NdCrO3 (Pnma), (121) surface by band alignment (HSE06, as a correction to r²SCAN+U+rVV10) (remark: 4f levels left out) → barrier for electrons from GaAs by HSE06 at the most stable face 1.71 eV, barrier for holes from GaAs by HSE06 at the most stable face 1.25 eV, limiting barrier from GaAs by HSE06 1.25 eV
TmCrO3 (Pnma), (121) surface by band alignment (HSE06, as a correction to r²SCAN+U+rVV10) (remark: about 0.3 eV more on a face of like energy; 4f levels left out) → barrier for electrons from GaAs by HSE06 at the most stable face 1.40 eV
GdBiS3 (Pnma), (101) slab, against: GaAs by band alignment (HSE06, as a correction to r²SCAN+rVV10) → barrier for electrons from GaAs by HSE06 at the most stable face -0.29 eV, barrier for holes from GaAs by HSE06 at the most stable face 1.21 eV, limiting barrier from GaAs by HSE06 -0.29 eV